crystal & system & theory & remark & barrier height measured from the adsorbed state [eV] & E$_{TS}$ − E(separated reactants) [eV] \\
\hline
pristine TiN(100) & reaction phenol → C6H5O* + H* (by C-H scission, on the surface's metal atoms), simulation cell cross-section 1.16 nm² & optB88-vdW//r2SCAN+rVV10 & r2SCAN+rVV10 missed its lab check on barriers & 1.55 & 0.48 \\
dried amorphous SiO$_2$ surface exposing strained Si sites (free OH density 1.4 nm⁻²) & reaction O-H* + AsH3 → O-AsH2* + H2, simulation cell cross-section 1.45 nm² & rev-vdW-DF2//r2SCAN+rVV10 & r2SCAN+rVV10 missed its lab check on barriers; one patch of a glass that a learned potential made; the slab has a lower form & 2.31 & 1.95 \\